DFT results

the reaction SiN(C(CH3)(NCH3))(CH3)* → Me-amd* + Si* on Ru/Si-terminated CsCl-type RuSi(110), Me-amd: N,N'-dimethylacetamidinate by harmonic transition-state theory on optB88-vdW//rev-vdW-DF2 (remark: the same calculation in rev-vdW-DF2 missed its lab check on barriers; the barrier may be far too high, as the path may not begin at the reactant's lowest pose) -> log10 of the forward rate constant in s⁻¹ (200 °C) 8.7, log10 of the forward rate constant in s⁻¹ (300 °C) 9.4, log10 of the forward rate constant in s⁻¹ (400 °C) 9.8, log10 of the backward rate constant in s⁻¹ (300 °C, per site at unit coverages) 10.9
reaction Ir(hfac)* → Ir(CF3C(O)CC(CF3)O)* + H* on Ir(211), hfac: hexafluoroacetylacetonate by harmonic transition-state theory on RPBE//rev-vdW-DF2 -> log10 of the forward rate constant in s⁻¹ (200 °C) 7.0, log10 of the forward rate constant in s⁻¹ (300 °C) 8.1, log10 of the forward rate constant in s⁻¹ (400 °C) 9.0, log10 of the backward rate constant in s⁻¹ (300 °C, per site at unit coverages) 4.1
MoCl₅* dissociation to MoCl₄* + Cl* at the (321) surface of molybdenum by harmonic transition-state theory on r2SCAN+rVV10//rev-vdW-DF2 (remark: the same calculation in rev-vdW-DF2 missed its lab check on barriers; the saddle has no imaginary mode on a rigid slab; it probably has a faster way to split; the saddle is mainly another motion than the bond's breaking; further bonds break past the saddle) -> log10 of the forward rate constant in s⁻¹ (200 °C) 12.5, log10 of the forward rate constant in s⁻¹ (300 °C) 12.5, log10 of the forward rate constant in s⁻¹ (400 °C) 12.5, log10 of the backward rate constant in s⁻¹ (300 °C, per site at unit coverages) 0.7, log10 of the reaction probability per collision from the gas (300 °C) 0.0
cyclo[C(CH₂CH₃)(SiH₃)CHCHCHCH]* decomposition to adsorbed ethylcyclopentadienyl and SiH₃* over Si-terminated CoSi₂(111) by harmonic transition-state theory on optB88-vdW//rev-vdW-DF2 (remark: the same calculation in rev-vdW-DF2 missed its lab check on barriers) -> log10 of the forward rate constant in s⁻¹ (200 °C) 3.8, log10 of the forward rate constant in s⁻¹ (300 °C) 5.3, log10 of the forward rate constant in s⁻¹ (400 °C) 6.3, log10 of the backward rate constant in s⁻¹ (300 °C, per site at unit coverages) -2.2, log10 of the reaction probability per collision from the gas (300 °C) -6.0
the reaction Al(C2H5)F2* → AlF2* + C2H5* on Al-terminated Al3Ta(110) by harmonic transition-state theory on optB88-vdW//rev-vdW-DF2 (remark: the same calculation in rev-vdW-DF2 missed its lab check on barriers) -> log10 of the forward rate constant in s⁻¹ (200 °C) 3.3, log10 of the forward rate constant in s⁻¹ (300 °C) 5.0, log10 of the forward rate constant in s⁻¹ (400 °C) 6.1, log10 of the backward rate constant in s⁻¹ (300 °C, per site at unit coverages) 11.1, log10 of the reaction probability per collision from the gas (300 °C) 0.0
reaction Ru(CH2CHCHCH2)(PhEt)* + O* → Ru(CH2CHCHCH2)* + cyclo[C(CH2CH3)CH(O)CHCHCHCH]* on Ru(10-11), PhEt: ethylbenzene by harmonic transition-state theory on rev-vdW-DF2 (remark: this method missed its lab check on barriers; a lower path, on which other bonds change too, may exist; further bonds break past the saddle) -> log10 of the forward rate constant in s⁻¹ (200 °C, per site at unit coverages) -25.0, log10 of the forward rate constant in s⁻¹ (300 °C, per site at unit coverages) -18.1, log10 of the forward rate constant in s⁻¹ (400 °C, per site at unit coverages) -13.2, log10 of the backward rate constant in s⁻¹ (300 °C, per site at unit coverages) -9.5
hydrogen transfer from SiH₄* to the Sc/Si-terminated ScSi(010) surface (c < a < b axis convention) to give SiH₃* and H* by harmonic transition-state theory on rev-vdW-DF2 (remark: this method missed its lab check on barriers) -> log10 of the forward rate constant in s⁻¹ (200 °C) 10.5, log10 of the forward rate constant in s⁻¹ (300 °C) 11.0, log10 of the forward rate constant in s⁻¹ (400 °C) 11.2, log10 of the backward rate constant in s⁻¹ (300 °C, per site at unit coverages) 8.1, log10 of the reaction probability per collision from the gas (300 °C) 0.0
the reaction Al(CH3CH(CH2)CH3)* + H* → Al* + CH3CH(CH3)CH3* on Al/Ir-terminated IrAl(110) by harmonic transition-state theory on RPBE//rev-vdW-DF2 -> log10 of the forward rate constant in s⁻¹ (200 °C, per site at unit coverages) -8.2, log10 of the forward rate constant in s⁻¹ (300 °C, per site at unit coverages) -4.6, log10 of the forward rate constant in s⁻¹ (400 °C, per site at unit coverages) -2.0, log10 of the backward rate constant in s⁻¹ (300 °C, per site at unit coverages) 4.1
Langmuir–Hinshelwood reaction between Mo(NH)Cl₂* and H* giving Mo(NH)Cl* and HCl* on Mo/N-terminated beta-Mo₂N(001) by harmonic transition-state theory on r2SCAN+rVV10//rev-vdW-DF2 (remark: the same calculation in rev-vdW-DF2 missed its lab check on barriers; the saddle is only one stage's, and another may be higher; DFT didn't follow the whole path) -> log10 of the forward rate constant in s⁻¹ (200 °C, per site at unit coverages) -14.6, log10 of the forward rate constant in s⁻¹ (300 °C, per site at unit coverages) -9.8, log10 of the forward rate constant in s⁻¹ (400 °C, per site at unit coverages) -6.4, log10 of the backward rate constant in s⁻¹ (300 °C, per site at unit coverages) 4.9
Si₃H₈* → SiH₃SiH₂SiH₂* + H* on Si-terminated tetragonal MoSi₂(112) with 16.9 preadsorbed Si atoms/nm², surface cell area 1.24 nm² by harmonic transition-state theory on rev-vdW-DF2 (remark: this method missed its lab check on clean surfaces' barriers; the surface itself rearranges; the layer rearranges into a lower form than its reference; the layer has a lower arrangement that the search missed; counts from the reactant's rearranged layer) -> log10 of the forward rate constant in s⁻¹ (200 °C) 6.7, log10 of the forward rate constant in s⁻¹ (300 °C) 7.6, log10 of the forward rate constant in s⁻¹ (400 °C) 8.2, log10 of the backward rate constant in s⁻¹ (300 °C, per site at unit coverages) -3.0
elementary step N₂H₄* → NH₂NH* + H* at the N/Ti-terminated (100) surface of TiN by harmonic transition-state theory on rev-vdW-DF2 (remark: this method missed its lab check on barriers) -> log10 of the forward rate constant in s⁻¹ (200 °C) 6.4, log10 of the forward rate constant in s⁻¹ (300 °C) 7.4, log10 of the forward rate constant in s⁻¹ (400 °C) 8.2, log10 of the backward rate constant in s⁻¹ (300 °C, per site at unit coverages) 8.8, log10 of the reaction probability per collision from the gas (300 °C) -0.8
Rh(CH₂CHCH₂)₃(ads) → Rh(CH₂CHCH₂)₂(CH₂CHCH)(ads) + H(ads) on Rh(111) at a NH precoverage of 5.7 nm⁻², surface cell area 1.57 nm² by harmonic transition-state theory on optB88-vdW//rev-vdW-DF2 (remark: the same calculation in rev-vdW-DF2 missed its lab check on clean surfaces' barriers; the barrier may be too low, as DFT didn't follow the whole path; DFT didn't follow the whole path; may be too fast, as any rise to the separated fragments isn't counted) -> log10 of the forward rate constant in s⁻¹ (200 °C) 2.8, log10 of the forward rate constant in s⁻¹ (300 °C) 4.4, log10 of the forward rate constant in s⁻¹ (400 °C) 5.6
the reaction Al(C2H5)3* → Al(C2H5)2* + C2H5* on Al-terminated θ-CuAl2(001) precovered with 4.1 C2H5 per nm², 1.46 nm² cell by harmonic transition-state theory on RPBE//rev-vdW-DF2 (remark: the surface itself rearranges; the layer rearranges into a higher form than its reference, and a lower one may exist; getting through the layer probably has a higher barrier; may be too fast, as any rise to the separated fragments isn't counted; the reactant is unbound in this method, so this means little) -> log10 of the forward rate constant in s⁻¹ (200 °C) -4.9, log10 of the forward rate constant in s⁻¹ (300 °C) -2.2, log10 of the forward rate constant in s⁻¹ (400 °C) -0.3
elementary step AlH₂* → AlH* + H* at the Al/Sc-terminated (111) surface of Al₃Sc by harmonic transition-state theory on rev-vdW-DF2 (remark: this method missed its lab check on barriers) -> log10 of the forward rate constant in s⁻¹ (200 °C) 8.5, log10 of the forward rate constant in s⁻¹ (300 °C) 9.3, log10 of the forward rate constant in s⁻¹ (400 °C) 9.9, log10 of the backward rate constant in s⁻¹ (300 °C, per site at unit coverages) 8.6
bond scission in SiBr₃Cl* yielding SiBr₂Cl* + Br* on Si-terminated TiSi(210) (axes chosen so that b < c < a) by harmonic transition-state theory on r2SCAN+rVV10//rev-vdW-DF2 (remark: the same calculation in rev-vdW-DF2 missed its lab check on barriers; the saddle is mainly another motion than the bond's breaking) -> log10 of the forward rate constant in s⁻¹ (200 °C) 10.0, log10 of the forward rate constant in s⁻¹ (300 °C) 10.5, log10 of the forward rate constant in s⁻¹ (400 °C) 10.8, log10 of the backward rate constant in s⁻¹ (300 °C, per site at unit coverages) -6.3, log10 of the reaction probability per collision from the gas (300 °C) -0.5
Ta(NH₃)F₂* → TaF₂* + NH₃* on the N-terminated ε-TaN(10-11) surface by harmonic transition-state theory on optB88-vdW//rev-vdW-DF2 (remark: the same calculation in rev-vdW-DF2 missed its lab check on barriers; the barrier may be too low, as DFT didn't follow the whole path) -> log10 of the forward rate constant in s⁻¹ (200 °C) 8.3, log10 of the forward rate constant in s⁻¹ (300 °C) 9.0, log10 of the forward rate constant in s⁻¹ (400 °C) 9.6, log10 of the backward rate constant in s⁻¹ (300 °C, per site at unit coverages) 4.7